CaTiF5 in C2/c / r2SCAN+U / V<sub>zz</sub>(Ca): -1.25 ×10²¹ V/m² / η of the EFG at Ca: 0.58 / unsigned quadrupole coupling constant (QCC) of Ca: 1.23 MHz / highest NQR transition frequency for Ca: 0.255 MHz / V<sub>zz</sub>(Ti): 3.52 ×10²¹ V/m² / η of the EFG at Ti: 0.83
KBa2CoO4 in I4/mmm / r2SCAN+U / V<sub>zz</sub>(O): -7.49 ×10²¹ V/m² / η of the EFG at O: 0.65 / unsigned quadrupole coupling constant (QCC) of O: 4.63 MHz / highest NQR transition frequency for O: 1.30 MHz
hexagonal AlFe<sub>3</sub>Zr<sub>2</sub> in P6<sub>3</sub>/mmc, No. 194 / r2SCAN meta-GGA / V<sub>zz</sub>(Zr): -0.94 ×10²¹ V/m² / η of the EFG at Zr: 0.00 / unsigned quadrupole coupling constant (QCC) of Zr: 4.02 MHz / highest NQR transition frequency for Zr: 1.20 MHz / V<sub>zz</sub>(Fe): -4.74 ×10²¹ V/m² / η of the EFG at Fe: 0.03
hexagonal CuRhBa in P-6m2, No. 187 / r2SCAN meta-GGA / V<sub>zz</sub>(Ba): -13.4 ×10²¹ V/m² / η of the EFG at Ba: 0.00 / unsigned quadrupole coupling constant (QCC) of Ba: 76.2 MHz / highest NQR transition frequency for Ba: 38.1 MHz / V<sub>zz</sub>(Rh): -0.89 ×10²¹ V/m² / η of the EFG at Rh: 0.00
monoclinic WHgO<sub>3</sub>F<sub>2</sub> in P2<sub>1</sub>/m, No. 11 / r2SCAN meta-GGA / V<sub>zz</sub>(W): 9.51 ×10²¹ V/m² / η of the EFG at W: 0.27 / V<sub>zz</sub>(F): 8.52 ×10²¹ V/m² / η of the EFG at F: 0.45
MnTi4S8 in P-3m1 / r2SCAN+rVV10 / V<sub>zz</sub>(Mn): -2.63 ×10²¹ V/m² / η of the EFG at Mn: 0.00 / unsigned quadrupole coupling constant (QCC) of Mn: 21.0 MHz / highest NQR transition frequency for Mn: 6.29 MHz
monoclinic SnZnAg<sub>2</sub>Te<sub>3</sub>S in Cm, No. 8 / r2SCAN+rVV10 / V<sub>zz</sub>(Ag): -4.71 ×10²¹ V/m² / η of the EFG at Ag: 0.47 / V<sub>zz</sub>(Zn): -1.64 ×10²¹ V/m² / η of the EFG at Zn: 0.46 / unsigned quadrupole coupling constant (QCC) of Zn: 4.83 MHz / highest NQR transition frequency for Zn: 1.39 MHz
rhombohedral Co<sub>15</sub>V<sub>2</sub>Y<sub>2</sub> in R-3m, No. 166 / r2SCAN meta-GGA / V<sub>zz</sub>(Y): 4.15 ×10²¹ V/m² / η of the EFG at Y: 0.00 / V<sub>zz</sub>(V): 0.99 ×10²¹ V/m² / η of the EFG at V: 0.00 / unsigned quadrupole coupling constant (QCC) of V: 1.25 MHz / highest NQR transition frequency for V: 0.267 MHz
K2ScUTe4 in P2/m / r2SCAN+rVV10 / V<sub>zz</sub>(Sc): 0.46 ×10²¹ V/m² / η of the EFG at Sc: 0.86 / unsigned quadrupole coupling constant (QCC) of Sc: 2.47 MHz / highest NQR transition frequency for Sc: 0.487 MHz
La3Zn4Ge2 in C2/m / r2SCAN meta-GGA / V<sub>zz</sub>(Ge): -5.92 ×10²¹ V/m² / η of the EFG at Ge: 0.24 / unsigned quadrupole coupling constant (QCC) of Ge: 28.1 MHz / highest NQR transition frequency for Ge: 4.66 MHz
tetragonal Zn<sub>7</sub>IrSr<sub>2</sub> in P-4m2, No. 115 / r2SCAN meta-GGA / V<sub>zz</sub>(Sr): 1.03 ×10²¹ V/m² / η of the EFG at Sr: 0.92 / unsigned quadrupole coupling constant (QCC) of Sr: 7.56 MHz / highest NQR transition frequency for Sr: 1.17 MHz
orthorhombic CuS<sub>2</sub>O<sub>4</sub>P<sub>2</sub>F<sub>12</sub> in Fdd2, No. 43 / r2SCAN meta-GGA / V<sub>zz</sub>(S): -17.4 ×10²¹ V/m² / η of the EFG at S: 0.47 / unsigned quadrupole coupling constant (QCC) of S: 29.2 MHz / highest NQR transition frequency for S: 15.1 MHz